Computed values

β-HfNBr (R-3m) by HSE06 → theoretical VBM–CBM gap 2.82 eV
orthorhombic NaAl(CO3)(OH)2 (#74) by r2SCAN → crystallographic density D_x 2.45 g/cc, E_hull (compound itself excluded from the hull) -11 meV atom⁻¹, cohesive energy 5.09 eV atom⁻¹; vs expt.: density 2.4 g/cm³ (printed as relative density)
GeSi alloy (Si fraction: 10%, dopant: Ga, doping level: 10^19.25/cm³, growth temperature: 800 °C) by our DFT code (r2SCAN) → log10 of the hole concentration in cm⁻³ 19.25, acceptor energy level 0.0116 eV
orthorhombic ZrP2O7 (#58) by GW (G0W0 from r2SCAN) → theoretical VBM–CBM gap 7.64 eV
orthorhombic lutetium nickel carbide LuNiC2 (#38) by r2SCAN+rVV10 → magnetic moment 0.00 μB per atom
Si: silicon with 1 As added and 3 Si removed, in charge state −1, structure 7729cd by our DFT code (PBEsol) → energy relative to the starting structure -0.75 eV
WS2, doped with 10^19.2 cm⁻³ Nb, grown at 1100 °C with anion share 0 by VASP (PBEsol with hybrid band edges) → log10 of the hole concentration in cm⁻³ 17.96, dopant supersaturation -0.478 eV
SiO2: α-quartz with 1 Al, 1 C and 3 H added, and 2 Si removed, in charge state −1, structure dd10b0 by our DFT code (PBEsol) → energy relative to the starting structure -0.31 eV
Hf9Pb4C6 (P-3m1) by r2SCAN+rVV10 → atomic volume 16.9 Å³/atom
monoclinic SrNb2O11P2 (#8) by r2SCAN → magnetic moment 0.00 μB per atom
orthorhombic ordered Ga0.6Al0.4P (#36) by r2SCAN → crystallographic density D_x 3.41 g/cc, E_hull (compound itself excluded from the hull) 9 meV atom⁻¹, cohesive energy 3.87 eV atom⁻¹
orthorhombic potassium platinum arsenide K2PtAs2 (#63) by HSE06 → theoretical VBM–CBM gap 0.86 eV